Simulation summary

compound  space group  system  functional  remark  result
F-terminated amorphous SiO2 (4.1 F nm⁻²)  -  C atom (bonded to 2 H, N and C; one of 4 alike) of intact adsorbed Hf(NEtMe)4, coverage = 0.69/nm2  r²SCAN on r²SCAN+rVV10 geometries  one small patch, and a learned potential made the glass; the surface is metastable, as it has a lower form  Q_Bader of C (ground state) 0.46 e; atoms-in-molecules (AIM) charge on C with the core vacancy present and its charge counted -0.70 e; adsorbate's uptake of Bader electrons in response to core ionisation (overstates the charge transfer) 0.08; initial-state ΔBE(C 1s) range across like atoms (max − min) 0.41 eV
reaction Mo(CH2CHCH2)Cp(CO)2* + O* → MoCp(CO)2* + CH2CH(CH2)O* on Mo(321)  -  -  harmonic transition-state theory on RPBE//rev-vdW-DF2  an adsorbate's ring lies on the surface, and has nearly left its metal; the path may rise further; the barrier may be far too high, as the path may not begin at the reactant's lowest pose; only an estimate, as no saddle converged  lg(k_f/s⁻¹) at 200 °C, site-normalised, unit coverages -3.6; lg(k_f/s⁻¹) at 300 °C, site-normalised, unit coverages -0.6; lg(k_f/s⁻¹) at 400 °C, site-normalised, unit coverages 1.5
shorted thin-film capacitor of wurtzite-structured Zn0.67Mg0.33O(0001) with Ni-terminated NiAl(001) as top and bottom electrodes  -  8 cation layers thick, ordered alloy with zigzag minority-cation chains, CsCl-type NiAl strained to match the film, abrupt interfaces, single domain  RPBE on r²SCAN+rVV10 geometries  the same calculation in HSE06 missed its lab check; a band edge is near the Fermi level in r2SCAN+rVV10, so carriers may spill into the film  electron SBH at the interface on the tail side of the polarization vector -0.10 eV; electron barrier height for polarization directed toward the interface 0.32 eV; hole barrier Φ_h at the interface with negative bound polarization charge 1.93 eV; E_F − E_V at the interface that the polarisation points towards 1.51 eV
the gas-phase abstraction Al(CH3CH(CH3)O)(CH3)2 + CF3 → Al(CH3CH(CH3)O)(CH2)(CH3) + CHF3  -  -  ωB97X-D3(BJ)  -  length of the reacting C–H bond in the first reactant 1.10 Å; C-H Mayer BO (reacting bond, reactant 1) 0.93; Hirshfeld atomic charge on aluminum in reactant 1 0.61 e; net atomic charge on the first reactant's reaction-site C from Hirshfeld population analysis -0.31 e
InGaZnO4 (R3m) with Tl on 11.1% of the Zn sites (1.4×10²¹ cm⁻³)  -  crystal with Ga and Zn in separate layers, periodic array of neutral dopants, at the undoped r2SCAN lattice, no spin-orbit coupling  LAK on r²SCAN geometries  not checked against measurements  shift with doping of the lowest-lying state of the split conduction band minimum (CBM) -0.310 eV; lowest-sublevel spectral weight of the split conduction band minimum (CBM) 89 %; doping-induced shift of the second-lowest level of the split conduction band edge 1.558 eV; spectral weight of the second-lowest sublevel of the split CBM 10 %
5-layer stack of InSe in AbbA BccB AbbA BccB CaaC stacking  -  registry given bottom first, anions in caps  HSE06 on r²SCAN+rVV10 geometries  not checked against measurements  CBM at Γ vs. vacuum (top surface) -4.449 eV; contribution of layer 1 from the bottom to the conduction band minimum 13 %; contribution of layer 2 from the bottom to the conduction band minimum 24 %; contribution of layer 3 from the bottom to the conduction band minimum 26 %; contribution of layer 4 from the bottom to the conduction band minimum 23 %; contribution of layer 5 from the bottom to the conduction band minimum 14 %
In2O3 in the amorphous phase  -  O atom (bonded to 4 In at 2.08 to 2.43 Å), sample 6, generated by quenching, no defect introduced  HSE06 on r²SCAN geometries  such values missed their lab check; a learned potential made the glass  ¹⁷O quadrupolar coupling constant C_Q 3.58 MHz
hydroxylated bixbyite Y2O3(111) with 3.1 bridging OH/nm²  -  reaction O-H* + TiCl4 → O-TiCl3* + HCl (first ligand exchange), 1.94 nm² supercell  r²SCAN+rVV10  not checked against measurements  adsorption energy before reaction (negative if bound) -3.20 eV; overall reaction energy at the best site found, separated reactants to separated products -1.97 eV; reaction energy to the adsorbed product state, referenced to the separated reactants, before desorption -2.38 eV
AlGaSb2  P-4m2  Bi atom occupying an Al lattice site, alloy with an ordered atomic arrangement  HSE06  spin-orbit coupling matters here, and is left out  (+/0) charge transition level above the VBM 0.59 eV; (+/0) charge transition level below the CBM 0.50 eV
Pb-doped 4H-SiC (P6₃mc, 3.0×10²¹ cm⁻³, 6.25% of Si sites substituted)  -  periodically repeated neutral dopants, h site coordinated by 4 C, r2SCAN lattice constants of the pristine host, site symmetry 3m, no SOC  LAK on r²SCAN geometries  not checked against measurements; another form is close in energy, and other methods may prefer it  Ω_cell × rms electron–dopant matrix element M_kk′ for k and k′ 1.18 Å⁻¹ apart at 0.00 eV from the band edge 34 eV Å³
cubic Al3Sc  Pm-3m  random distribution of Nb on the Sc sublattice, defect-to-lattice-site ratio 5.8:100, corresponding to 23% of the scandium positions  r²SCAN on PBEsol geometries  -  DOS at E_F 0.33 states/(eV atom)
MoP  P-6m2  free-standing 1.18 nm diameter [0001] nanowire, 24 atoms per repeat, as Mo12P12  r²SCAN  magnetic here, unlike the bulk, perhaps spuriously; functionals differ widely on its moments; another spin state competes; another spin state is nearly tied, and may conduct very differently  highest atom-resolved magnetic moment 0.72 μ_B; minimum atomic magnetic moment m_min (negative when opposite to the largest moment) -0.72 μ_B; signed sum of atomic magnetic moments in the 24-atom cell 0.00 μ_B
aqueous-phase Si–F scission of Si(OH)3-F by the OH⁻ ion  -  extra explicit waters: 6, etchant: 1 M, mechanism: associative  ωB97M-V/SMD//B3LYP-D4  this method missed its lab check; the change with temperature is unreliable  ΔG‡ at 80 °C (maximum rise in G from the reactants or any prior minimum) 60.4 kJ mol⁻¹; log₁₀(k_TST/s⁻¹) per bond (80 °C, [etchant] = 1 M) 3.9
anatase polymorph of TiO2 with substitution of 1 Ti by In and 1 O by Cl in every 16 formula units  -  most stable configuration found, stress-free, Pm symmetry  r²SCAN+rVV10  not checked against measurements  O contribution to the valence band maximum 0.94; Ti character of the CBM 0.97
SiH2(NHtBu)2 adsorbed on Si(100)-(2×1), with one NH2 and one H on each dimer, and every NH2 on the same side of the row  -  adsorbed as the whole molecule, 0.42 per square nanometre  r²SCAN+rVV10  -  Q_Bader(adsorbate), net 0.01 e; adsorption-induced vacuum level shift -0.10 eV
monoclinic HfO2(-111) after fluorination to a coverage of 18.3 F/nm²  -  one impact of a neutral 25 eV Cl atom, projectile launched perpendicular to the surface, aimed to miss fluorine at height 1.0 Å by 1.14 Å and hafnium at depth 0.5 Å by 1.30 Å, 0 K substrate, negative depths lie above the highest host atom  r²SCAN molecular dynamics  one trajectory, not a mean  E_kin,slab(t = 0.8 fs) 0.00 eV; E_kin,slab(t = 6.2 fs) 0.00 eV; E_kin,slab(t = 11.6 fs) 0.01 eV; E_kin,slab(t = 17.1 fs) 0.33 eV; E_kin,slab(t = 23.3 fs) 3.60 eV; E_kin,slab(t = 30.4 fs) 5.11 eV
MgZnO2 in space group Pmc2₁ with 3.12% Si substitution on the Mg sublattice, 6.6×10²⁰ cm⁻³  -  chemically ordered alloy, periodic neutral impurities, r2SCAN lattice of the undoped host, spin-orbit coupling neglected  r²SCAN  not checked against measurements  change in energy with doping of the lowest level arising from valence band edge splitting -0.050 eV; spectral weight carried by the lowest component of the split valence band maximum 26 %; energy shift upon doping of the second-lowest component of the split valence band maximum 0.039 eV; spectral weight of the second-lowest sublevel of the split valence band edge 57 %
wurtzite AlN  -  defect pair of a sulfur substitutional on nitrogen and a germanium substitutional on aluminum (SN–GeAl), charge +1, spin 1/2, about Cs symmetry, nucleus: S with 3 Al at 2.23 to 2.27 Å and 1 Ge at 2.34 Å, part of the defect, 2.34 Å from the atom with the most spin  r²SCAN on HSE06 geometries  this charge is never the stable one; the isotropic part lacks core polarization  ³³S hfcc a_iso -1.98 MHz; b(³³S) [A∥ = a + 2b] -0.51 MHz
cubic NaCl  Fm-3m  under [110] uniaxial tensile stress  PBEsol  not checked against measurements; in r2SCAN an instability sets in before the peak  engineering tensile strain at peak stress 30 %
alpha-Al2O3  R-3c  defect pair of a zirconium substitutional on aluminum and a fluorine substitutional on oxygen (ZrAl–FO), charge -1, spin 1/2, about C1 symmetry, nucleus: F with 1 Al at 1.73 Å and 1 Zr at 2.11 Å, part of the defect, 2.11 Å from the atom with the most spin  HSE06  in a test radical the isotropic part was over 25% off the all-electron value  smallest-magnitude principal value of the ¹⁹F hyperfine tensor 2.64 MHz; middle-magnitude ¹⁹F HFC tensor principal component -17.3 MHz; ¹⁹F principal hyperfine coupling constant (largest in magnitude) 170 MHz; core-polarisation correction to a_iso(¹⁹F) -36.6 MHz
TS2 for aqueous F⁻ cleavage of the Si-Si bond of SiH(SiH3)2-SiH3 (silicon cluster model)  -  1 further explicit water, etchant at 1 mol/L, associative path; at this point: Si-Si breaks  B3LYP-D4/C-PCM  -  Si–Si_LG distance (LG: leaving group) 4.100 Å; imaginary-mode frequency ν_i (magnitude) 49 1/cm
AbBcA BaCcB to AbBcA CbAaC sliding transition in a bilayer of α-In2Se3-type In2S3 with the fourfold sides outward  -  vertical pressure P_z = 1 GPa, site labels in bottom-up order, uppercase anions  rev-vdW-DF2  not checked against measurements; a layer's own planes slip at some shifts, so it may keep its form only by symmetry  unit-cell parameter frozen at the single-layer value 3.891 Å; shift in the vacuum electrostatic potential step, Δ(V_above − V_below) -31.1 mV; out-of-plane 2D switchable polarisation (magnitude of ΔP_z/2) 0.138 pC/m; maximum interlayer shear stress 601 MPa
fluorinated anatase TiO2(101), with 10.3 F per nm²  -  ligand transfer F* + AlCl(CH3)2 → CH3* + AlFCl(CH3), which hands CH3 to a top Ti atom (originally bonded to 4 O and 2 F), 1.16 nm² cell  transition-state theory on HSE06-D3(BJ)//r²SCAN+rVV10  r2SCAN+rVV10 missed its lab check on barriers; a higher saddle may lie on the way; its electronic state is in doubt; the path was followed in a higher electronic state; the products lie above the transition state  log10 of the surface reaction rate constant in s⁻¹ at 150 °C, from the adsorbed state 4.9; log10 of the surface reaction rate constant in s⁻¹ at 250 °C, from the adsorbed state 6.0; log10 of the surface reaction rate constant in s⁻¹ at 350 °C, from the adsorbed state 6.8
adsorbate-free wurtzite-structure ZnO(10-10)  -  ordered monolayer of the carboxylic acid C3H6O2 (R-COOH → RCOO* + H*, R = ethyl, H* on a surface anion), packing density 2.98 molecules/nm², 1 per supercell  optB88-vdW on rev-vdW-DF2 geometries  not checked against measurements  SAM formation energy per molecule vs the unfunctionalized surface and gas-phase precursor (negative if exothermic) -2.62 eV